Calculated properties

* AlO(OH) [Pmn21]: r2SCAN Al 3p orbital occupancy per atom 0.7, barycentre of the filled part of the Al 3p band referenced to the valence band edge E_v -3.91 eV, O 2p orbital occupancy per atom 5.1, barycentre of the filled part of the O 2p band referenced to the valence band edge E_v -2.98 eV, H 1s orbital occupancy per atom 0.4, barycentre of the filled part of the H 1s band referenced to the valence band edge E_v -6.15 eV
* Zr2Pd3Zn2 [C2/m]: r2SCAN worst-axis ρ_0λ 18.6 ×10⁻¹⁶ Ω m²